First-principles data

According to r2SCAN meta-GGA, LiAgO₂ [P4₂/mmc] has an electron effective mass of 0.69 m₀.
According to r2SCAN+rVV10, La₂GaSb [Cmcm] has a V/N of 32.1 Å^3/atom.
According to r2SCAN meta-GGA, Sc₄TiAl₅ [P4/mmm] has a shear elastic modulus of 45.0 GPa, a Young's modulus E of 115 GPa, a Poisson's ratio of 0.28, a ρ_calc of 3.25 g/cm^3, a bulk modulus (K) of 86.0 GPa and an elastic anisotropy index Aᵁ of 8.6.
At the r2SCAN+U level, Ba₂FeRhO₆ [Fm3̄m] shows an interband imaginary permittivity ε″ at 3 eV of 4.3 and an interband imaginary permittivity ε″ at 5 eV of 2.9.
At the r2SCAN meta-GGA level, ScMg₃Ag [C2/m] shows a scandium 3d occupation number per atom of 2.2, a barycentre of the filled part of the Sc 3d band referenced to the Fermi energy of -1.06 eV, a silver 4d occupation number per atom of 9.8 and a barycentre of the filled part of the Ag 4d band referenced to the Fermi energy of -5.08 eV.
At the r2SCAN meta-GGA level, Ni₅Te₄ [I4/m] shows a Ni–Te nearest-neighbor distance of 2.57 Å.
At the r2SCAN meta-GGA level, La3Zn2In2 [C2/m] shows a density of states at the Fermi energy of 0.87 per eV per atom.
According to r2SCAN+rVV10, C₅H₁₂ClNO [P2₁/c] has a ΔE_hull of 144 meV atom⁻¹, a cohesive energy Ec of 4.10 eV per atom and a ρ_calc of 1.40 g/cm^3.
At the r2SCAN meta-GGA level, SmCo₃P₂ [Pmmn] shows a Co–P nearest-neighbor distance of 2.15 Å and a Sm–P nearest-neighbor distance of 2.83 Å.
According to r2SCAN meta-GGA, ScHfAl₂ [Cmmm] (remark: metallic, and in good metals electrons carry most of the heat) has a Pugh's ductility index (B/G) of 1.56, a speed of sound (longitudinal) of 5.47 km s⁻¹, a vt of 3.22 km s⁻¹, a mean acoustic wave velocity of 3.57 km s⁻¹, a Debye characteristic temperature of 399 K and a minimum phonon thermal conductivity of 0.93 W/m-K.
According to r2SCAN+rVV10, K₃NpPu₃Se₈ [R3̄m] has a V/N of 31.8 Å^3/atom.
According to r2SCAN meta-GGA, Rh₂ZnSn [P4/mmm] has a tin 5p occupation number per atom of 2.7 and a barycentre of the filled part of the Sn 5p band referenced to the Fermi energy of -4.66 eV.